First-principles data

Ge1 Hf1 in F4̄3m, no. 216, on the lattice of PbGe; RPBE (remark: without LO-TO splitting); top zone-centre optical mode: 146 cm^-1